Computed values

formula; space group; system; method; remark; electron effective mass [m_e]
Cu4ScInAl2Se8; Amm2; -; r2SCAN; -; 0.16
ZnCd5S2SeTe3; Cm; -; OFR2; -; 0.09
Ag3ScAl2O6 (silver scandium aluminum oxide); C2/m; -; WC; -; 0.49
KNa2YCl6 (potassium sodium yttrium chloride); R3; -; HSE06; -; 0.45
Al4InP2Sb3; Imm2; -; r2SCAN; -; 0.40
Cu3Sc2InO6; C2/m; -; PBEsol; -; 0.76
Li2MgZrS4 (lithium magnesium zirconium sulfide); P2/m; -; PBEsol; -; 0.42
FrAt (francium astatide); Pm-3m; -; TASK; -; 0.26
TiGeTe6; C2/m; ultrathin sheet, 1 layer; r²SCAN+D3(BJ); -; 0.15
ordered GaSe0.75S0.25; C2/m; ultrathin sheet, 3 layers; r²SCAN+rVV10; -; 0.27
Hf2ZrSnS8 (hafnium zirconium tin sulfide); C2/m; ultrathin sheet, 1 layer; rVV10; -; 0.37
Ca8BiSbTe4Br2; C222; -; r2SCAN; -; 0.35
Ag3TaSSe3; R3m; -; BEEF-vdW; -; 0.45
Cs2K2ZnSb2; R-3m; -; LDA; -; 0.23
BaMg2N2O8; P-3; -; LDA; -; 0.59
Li2ZnSiS2Te2; C2; -; SOGGA; -; 0.32
ZnAlSbTe; R3m; -; PBEsol; -; 0.11
SnGeO3; P21/c; -; LDA; -; 0.56
CuI2Br; P21/m; -; r2SCAN; -; 1.73
Cs2PtF4Br2; I4/mmm; -; N12; -; 0.60
BaTl2Mo2O8 (barium thallium molybdenum oxide); R-3m; -; r2SCAN; -; 1.61
Hg4TeSO8; P2; -; r²SCAN+D3(BJ); -; 0.34
In8AlGaP6Sb4; C2; -; r2SCAN; -; 0.05
RbNbCl6; R-3; -; r2SCAN; doubtful; 2.18
InTaOBr4; C2; ultrathin sheet, 1 layer; r²SCAN+rVV10; -; 0.53
Cs2SrSn2Se4 (cesium strontium tin selenide); C2/m; -; revTPSS; -; 0.35
Li2UBr6 (lithium uranium bromide); P-31c; ultrathin sheet, 2 layers; HISS; not the ground state; 4.74
Li2Cd2In2Te5Se; P1; -; r2SCAN; -; 0.17
CsKO (cesium potassium oxide); C2/m; -; r2SCAN; doubtful: it relaxed to a cell whose proportions differ from the given one's by over 8%; 0.41
ordered PbS0.75Se0.25; P21/m; -; r2SCAN; doubtful; 0.17
HfSeHBr; R3m; ultrathin sheet, 2 layers; HSE06+D3(BJ); -; 0.38
SnBiSbTe4; P2/m; -; r²SCAN+rVV10; -; 0.14